Crystal & Space group & System & Functional & Remark & Result \\
\hline
cubic Y$_2$Ni$_2$O$_7$ & Fd-3m, No. 227 & neutral $\mathrm{V_{O}}$ center (next to 4 Y), periodic cell with 44 atoms & r²SCAN+rVV10 & - & net spin moment of the cell 2 μB; largest spin moment on one atom 0.290 μB \\
orthorhombic V$_2$Pd$_3$(110) & Cmcm, No. 63 & film 8.9 angstroms in thickness & r²SCAN & doubtful: a missing or small moment may come from starting with too little spin, or none & surface energy 2.25 J/m2 \\